First-principles data

When the neutral point defect Vac_La (next to 8 La and 4 Mg) in La2 Mg1 Y1 (space group No. 99) (calculated in a cell of 32 atoms) is calculated with r2SCAN+SOC, the density of states N(E) averaged over approximately E_F ± 0.4 eV is 1.187 states/eV per atom.
We ran PBEsol on Ga3 Pd2 Rh1 Sc3 (space group No. 189) and found that its density of states N(E) averaged over approximately E_F ± 0.4 eV is 0.626 states/eV per atom.
When Ga3 In1 P3 Sb1 (space group No. 25) is calculated with PBEsol, the density of states N(E) averaged over approximately E_F ± 0.4 eV is 0.047 states/eV per atom.
When Mg3 Sn1 Zn8 (space group No. 156) is calculated with PBEsol, the density of states N(E) averaged over approximately E_F ± 0.4 eV is 0.291 states/eV per atom.
We ran HSE06 on the neutral point defect Vac_N (next to 4 Ti) in N2 Ti1 W1 (space group No. 156) (calculated in a cell of 32 atoms) and found that its density of states N(E) averaged over approximately E_F ± 0.4 eV is 0.422 states/eV per atom.
We ran r2SCAN+D3(BJ) on Rh1 Ti2 (space group No. 139) and found that its density of states N(E) averaged over approximately E_F ± 0.4 eV is 0.543 states/eV per atom.
We ran LDA on Ge2 Sn3 (space group No. 119) and found that its density of states N(E) averaged over approximately E_F ± 0.4 eV is 0.088 states/eV per atom.
When In substituting for Si (next to 6 Pd and 3 Sc) in ScHfPd4Si2 (space group Amm2) (1 in 8) is calculated with PBEsol, the density of states N(E) averaged over approximately E_F ± 0.4 eV is 0.460 states/eV per atom.
We ran r2SCAN on Ta substituting for Y in Y2CuGeBi (space group P63/mmc) (1 in 12) and found that its density of states N(E) averaged over approximately E_F ± 0.4 eV is 0.316 states/eV per atom.
We ran rev-vdW-DF2 on the neutral point defect Vac_C (next to 3 Hf and 3 Ta) in As2 C2 Hf1 Ta3 (space group No. 156) (calculated in a cell of 32 atoms) and found that its density of states N(E) averaged over approximately E_F ± 0.4 eV is 0.340 states/eV per atom.
When the point defect Pb_Tl in Co1 F6 Mg1 Tl2 (space group No. 225) (1/6 substitution) is calculated with r2SCAN (remark: doubtful: the run may have ended in a false, metastable or unconverged electronic or spin state), the density of states N(E) averaged over approximately E_F ± 0.4 eV is 0.142 states/eV per atom.
We ran r2SCAN+SOC on Co substituting for Ge in Y5Ge3 (space group P63/mcm) (16.7% Co) and found that its density of states N(E) averaged over approximately E_F ± 0.4 eV is 0.632 states/eV per atom.
When Se1 Ti2 (space group No. 12) is calculated with HISS, the density of states N(E) averaged over approximately E_F ± 0.4 eV is 0.451 states/eV per atom.
When the point defect Sb_Si in La1 Mg1 Rh1 Si2 (space group No. 119) (1/10 substitution) is calculated with PBEsol, the density of states N(E) averaged over approximately E_F ± 0.4 eV is 0.436 states/eV per atom.
When a sheet of W2SeTe3 is calculated with N12, the density of states N(E) averaged over approximately E_F ± 0.4 eV is 0.230 states/eV per atom.
We ran BEEF-vdW on Ca1 Nb2 Pt2 (space group No. 69) and found that its density of states N(E) averaged over approximately E_F ± 0.4 eV is 1.149 states/eV per atom.
When NiPd2Fe (space group P4/mmm) is calculated with HSE06, the density of states N(E) averaged over approximately E_F ± 0.4 eV is 0.411 states/eV per atom, the degree of spin polarisation around E_F is -55.87 % and the largest single-site spin moment (m_max) is 3.701 μB.
When the point defect Mn_Cu in copper (dopant: Mn, 6.25%) is calculated with PBEsol, the density of states N(E) averaged over approximately E_F ± 0.4 eV is 0.376 states/eV per atom, the degree of spin polarisation around E_F is -21.83 %, the net spin magnetisation per cell is 3.942 μB and the largest single-site spin moment (m_max) is 3.525 μB.
We ran BLYP on Ir1 Ni2 Pt8 Ru1 Si8 (space group No. 6) and found that its density of states N(E) averaged over approximately E_F ± 0.4 eV is 0.414 states/eV per atom.
We ran N12 on the point defect Zr_Ca in Ca1 In1 Pt2 (space group No. 194) (1/8 substitution) and found that its density of states N(E) averaged over approximately E_F ± 0.4 eV is 0.446 states/eV per atom.
When Ba1 Ca1 Cu1 O3 (space group No. 2) is calculated with SG4, the density of states N(E) averaged over approximately E_F ± 0.4 eV is 0.128 states/eV per atom.
We ran optPBE-vdW on NbC (space group P63/mmc) and found that its density of states N(E) averaged over approximately E_F ± 0.4 eV is 0.393 states/eV per atom.
We ran r2SCAN on the neutral point defect Fe_Al in Al1 Fe3 Y2 (space group No. 166) (calculated in a cell of 24 atoms) and found that its density of states N(E) averaged over approximately E_F ± 0.4 eV is 0.990 states/eV per atom, its degree of spin polarisation around E_F is -45.52 % and its largest single-site spin moment (m_max) is 2.635 μB.
We ran r2SCAN on Ni2 Se3 (space group No. 167) and found that its density of states N(E) averaged over approximately E_F ± 0.4 eV is 0.568 states/eV per atom.
We ran HSE06 on Au1 Hf1 Ni4 (space group No. 216) and found that its density of states N(E) averaged over approximately E_F ± 0.4 eV is 0.431 states/eV per atom.
When the neutral point defect Y_Ag in Ag1 Pd5 Y2 (space group No. 139) (calculated in a cell of 32 atoms) is calculated with HSE06, the density of states N(E) averaged over approximately E_F ± 0.4 eV is 0.233 states/eV per atom.
When Cd substituting for In in rock-salt InAs (space group Fm-3m) (1 in 16) is calculated with LDA, the density of states N(E) averaged over approximately E_F ± 0.4 eV is 0.552 states/eV per atom.
We ran PBEsol on Ba5 Cd3 Zn3 (space group No. 187) and found that its density of states N(E) averaged over approximately E_F ± 0.4 eV is 0.884 states/eV per atom and its mixing enthalpy with respect to P-6m2 Ba5Zn6 and P-6m2 Ba5Cd6 is -4.376 meV per atom.
We ran r2SCAN on Y2ZrZn3 (space group P-3m1) and found that its density of states N(E) averaged over approximately E_F ± 0.4 eV is 0.851 states/eV per atom.
When the point defect I_Te in Cu3 Ni1 Te4 (space group No. 215) (1/16 substitution) is calculated with SG4, the density of states N(E) averaged over approximately E_F ± 0.4 eV is 0.691 states/eV per atom.
When Zr7C3N4 (space group Cm) is calculated with SOGGA, the density of states N(E) averaged over approximately E_F ± 0.4 eV is 0.242 states/eV per atom.
We ran PBEsol on the neutral point defect Vac_Ge in Ge2 Pd6 S1 (space group No. 157) (calculated in a cell of 27 atoms) and found that its density of states N(E) averaged over approximately E_F ± 0.4 eV is 0.339 states/eV per atom.